According to optB88-vdW, an atomically thin sheet of monoclinic TaWS₂Se₂ (space group Cm, No. 8) (thickness of 2 layers) has a calculated band gap of 0.00 eV. At the HSE06 level, the (010) surface plane of orthorhombic SrAg₂GaSn (space group Imm2, No. 44) (6.7 Å slab) shows a calculated band gap of 0.00 eV. At the HISS+SOC level, a (001)-cut slab of RhNbO₄ (about 13 Å thick, orientation given in the ordered crystal's axes, with selenium in place of the outermost oxygen) shows a calculated band gap of 1.21 eV. At the vdW-DF-cx level, the (100) surface plane of tetragonal SrAc₂S₂H₄ (space group I4/mmm, No. 139) (6.2 Å slab) shows a calculated band gap of 0.68 eV. At the r²SCAN+SOC level, an atomically thin sheet of monoclinic W₂S₃Te (space group C2/m, No. 12) (1 ML) shows a calculated band gap of 1.41 eV. At the r²SCAN+SOC level, an atomically thin sheet of rhombohedral Hf₃TiS₈ (space group R-3m, No. 166) (thickness of 3 layers) shows a calculated band gap of 0.85 eV. At the PBEsol+DMFT level, an atomically thin sheet of triclinic NiV₂F₁₂ (space group P-1, No. 2) (thickness of 2 layers) shows a calculated band gap of 2.61 eV. At the LDA level, the (001) surface plane of B27 iron monoboride (4.0 Å slab) shows a calculated band gap of 0.00 eV. When bulk FeB (Pnma) is measured, the band gap is 0 eV (a metal, no gap). According to TASK, the (010) surface of Pb2SnS3 (space group Imm2) (8.8 Å film) has a calculated band gap of 1.08 eV. According to r2SCAN, tetragonal Sc₂RuIn (space group P4/mmm, No. 123) has a calculated band gap of 0.00 eV. At the HSE06 level, tetragonal MnFeCoPd (space group P4mm, No. 99) shows a calculated band gap of 0.00 eV. According to HSE06, cubic BaPbHf₂O₆ (space group Fm-3m, No. 225) has a calculated band gap of 4.40 eV. According to HSE06, the (100) surface plane of monoclinic Au₃Cu₇ (space group C2/m, No. 12) (6.6 Å slab) has a calculated band gap of 0.00 eV. At the r²SCAN+D3(BJ) level, monoclinic Bi₂In₂Te₃S₃ (space group Pm, No. 6) shows a calculated band gap of 0.71 eV. According to HISS, a sheet of VSnS4 (space group P2/c) (1 layer) has a calculated band gap of 1.26 eV. At the SG4 level, the (010) surface plane of orthorhombic Cu₂SiS₃ (space group Fdd2, No. 43) (16.5 Å slab) (remark: doubtful: the result may owe much to the strain of another method's geometry) shows a calculated band gap of 1.00 eV. In the lab, bulk Cu2SiS3 (phase not stated) shows a band gap of 2.56 eV.